Simulation summary

compound & case & functional & remark & desorption energy of the etch product [eV] \\
\hline
CuCl2(001) & reaction Cu(SMe2)* + 2 Cl* → Cu vacancy + CuCl2(SMe2)(g) at a top Cu atom (originally bonded to 4 Cl), 1.67 nm² cell & RPBE//r2SCAN+rVV10 & not checked against measurements; a lower magnetic state may exist; a state may be metastable; its electronic state is in doubt & 0.09 \\
six-coordinate site of α-AlF$_{3}$(01$\bar{1}$2) & reaction Al(THF)* + 3 F* → Al vacancy + AlF3(THF)(g) at a top Al atom (originally bonded to 6 F), 1.92 nm² cell & ωB97M-V//r2SCAN+rVV10 & not checked against measurements; a state may be metastable & 5.63 \\
fluorinated bixbyite Y$_{2}$O$_{3}$(111) with 3.1 F/nm² & reaction Y(HCOO)3* → Y vacancy + Y(HCOO)3(g) at a top Y atom (originally bonded to 3 O and 3 F), 1.94 nm² cell & r2SCAN+rVV10 & not checked against measurements; a state may be metastable & 7.64 \\
(01$\bar{1}$2) FeF$_{3}$ at the fivefold site & reaction Fe(CH3)3* → Fe vacancy + Fe(CH3)3(g) at a top Fe atom (originally bonded to 5 F), 1.33 nm² cell & HSE06-D3(BJ)//r2SCAN+rVV10 & not checked against measurements; a state may be metastable; its electronic state is in doubt & 2.92 \\